Computed values

A neutral selenium-on-nickel antisite (Se(Ni)) (4-fold site) in PdNi5Se8 [#119] (28 atoms per supercell, pure elements as reference) was studied in DFT-r2SCAN, where its formation energy equals 2.0 eV.